With DFT (PBEsol), we obtain for a La₄N₂O₃(010) slab (C2/m) (7.3 Å thick layer) a specific surface energy of 1.00 J/m^2. With PET-OMAD-S (machine-learned potential), we obtain for a Ta₅Mo₂(100) slab (I4/mmm) (6.4 Å thick layer) a specific surface energy of 3.18 J/m^2. Calculations on a KAgSe(100) slab (P4/nmm) (4.4 Å thick layer) with r2SCAN+D3(BJ)-ATM yield a specific surface energy of 0.47 J/m^2. With hybrid DFT (HSE06), we obtain for a HfTiCu(110) slab (I4mm) (8.6 Å thick layer) (remark: doubtful: it includes the strain energy of another functional's geometry) a specific surface energy of 2.12 J/m^2. With PET-OMat-S (machine-learned potential), we obtain for a Mg₃Zn₂(100) slab (Immm) (8.8 Å thick layer) a specific surface energy of 0.74 J/m^2. Calculations on a Ta₄CoSi(100) slab (I422) (6.1 Å thick layer) with HISS+SOC (remark: doubtful: it includes the strain energy of another functional's geometry) yield a specific surface energy of 3.54 J/m^2. With MACE-MPA-0 (machine-learned potential), we obtain for the (010) surface of BaSnS3 (Pnma) (3.9 Å film) a specific surface energy of 0.13 J/m^2. With PET-OMAD-S+D3(BJ) (machine-learned potential), we obtain for the (001) surface of BaCuAs (P213) (16.5 Å film) a specific surface energy of 1.02 J/m^2.